Simulation summary

Ag2HgSiSe2Te2 (space group C2), substitutional Al impurity at the Hg site (Al_Hg), site fraction 1/4 by HSE06 hybrid DFT (remark: doubtful) -> net spin moment of the cell 0.500 μB, largest spin moment on one atom 0.084 μB
Sc3PdAg3O8 (space group C2/m), Cd substituting for Ag (site 2 of 2), 1 in 6 by r2SCAN meta-GGA -> net spin moment of the cell 1 μB, largest spin moment on one atom 0.306 μB
FeBi2O6 (space group P42/mnm), substitutional Sb impurity at the Bi site (Sb_Bi), site fraction 1/8 by HSE06 hybrid DFT -> net spin moment of the cell 10.91 μB, largest spin moment on one atom 3.472 μB
CaInClBr2 (space group Cmcm), neutral Br vacancy (V_Br), periodic cell with 30 atoms by rVV10 -> net spin moment of the cell 1 μB, largest spin moment on one atom 0.101 μB
BaCO3 (space group Imm2), substitutional N impurity at the O site (N_O) (4-fold site), site fraction 1/18 by DFT-LDA -> net spin moment of the cell 1 μB, largest spin moment on one atom 0.747 μB
Ag4CdGe2S7 (space group Cc), substitutional As impurity at the S site (As_S) (site 2 of 7), site fraction 1/14 by r2SCAN meta-GGA -> net spin moment of the cell 1 μB, largest spin moment on one atom 0.265 μB
Ba2Mg2Sb2O (space group P63/mmc), neutral Mg vacancy (V_Mg), periodic cell with 42 atoms by r2SCAN meta-GGA (remark: doubtful: the moment doesn't fit the electron count, so bands are partly filled on this k-mesh) -> net spin moment of the cell 1.333 μB, largest spin moment on one atom 0.147 μB
ThFeH6 (space group R-3m), Y substituting for Th, 1 in 4 by r2SCAN+SOC -> net spin moment of the cell 0.997 μB, largest spin moment on one atom 0.430 μB, largest orbital moment on one atom, in size 0.004 μB
zinc-blende GaN (space group F-43m), Cr substituting for Ga, 6.25% Cr by HSE06 hybrid DFT -> net spin moment of the cell 3 μB, largest spin moment on one atom 2.815 μB
KAlS2 (space group C2), substitutional Pb impurity at the Al site (Pb_Al) (site 2 of 2), site fraction 1/8 by mBJ -> net spin moment of the cell 1 μB, largest spin moment on one atom 0.294 μB
Cu2CdSiSe2Te2 (space group C2), substitutional Bi impurity at the Si site (Bi_Si), site fraction 1/5 by WC (remark: doubtful: the moment doesn't fit the electron count, so bands are partly filled on this k-mesh) -> net spin moment of the cell 0.661 μB, largest spin moment on one atom 0.049 μB
Na2GeSe3 (space group P21/c), substitutional As impurity at the Se site (As_Se) (site 2 of 3), site fraction 1/24 by r2SCAN+rVV10 -> net spin moment of the cell 1 μB, largest spin moment on one atom 0.389 μB